* Sc$_4$AgAu$_5$ (space group P4/mmm): r²SCAN formation energy -0.74 eV per atom
* Na$_3$NiGa$_2$O$_6$ (space group C2/m): r2SCAN+U shifted to the HSE06 gap principal index of refraction at λ = 589 nm with vibration direction 27° from c 1.88, index of refraction at 5° to the b-axis for a wavelength of 589 nm 2.03, index of refraction at 11° to the a-axis for a wavelength of 589 nm 2.29
* Fe2Cr(PO4)3 (space group R-3c): r2SCAN+U EFG tensor eigenvalue V$_{zz}$ for P 2.25 ×10²¹ V/m², EFG asymmetry parameter η at the P site 0.48
* Ca$_3$PtN (space group Pnma): r²SCAN modulus of rigidity 31.3 GPa, tensile modulus 80.8 GPa, Poisson's ratio (μ) 0.29, calculated density 5.15 g/cc, bulk modulus B 64.6 GPa, universal anisotropy index A^U 0.13